According to r²SCAN, ErRuGe [Pnma, #62] has an interband ε2 averaged over 800–2500 nm of 26.